DFT results

- diamond cubic Si in Fd-3m, interstitial Hf, charge +2, spin 1, about C3v symmetry, nucleus: Si with 4 Si at 2.35 to 2.36 Å, 5.96 Å from the atom with the most spin, mean of 3 alike: DD-PBE0 on HSE06 geometries (remark: the ground state is unsure) net spin on the atom (in its Voronoi cell) 0.006 electrons